| crystal | symmetry | case | method | remark | isotropic ¹⁴N hfcc [MHz] | dipolar hyperfine coupling T of ¹⁴N (A∥ = A_iso + 2T) [MHz] | e²Qq/h (¹⁴N) [MHz] | asymmetry of the EFG tensor | spin-up minus spin-down electron count in the atom's Voronoi cell [electrons] | s-projected spin magnetization within the atom's PAW sphere [electrons] |
|---|---|---|---|---|---|---|---|---|---|---|
| β-Si3N4 | P63/m | Ge on Si's site next to interstitial H, charge 0, spin 1/2, about Cs symmetry, nucleus: N with 3 Si at 1.74 Å, 3.61 Å from the atom with the most spin | DFT-HSE06 | this charge is never the stable one | 1.80 | 0.96 | -2.34 | 0.07 | 0.025 | 0.001 |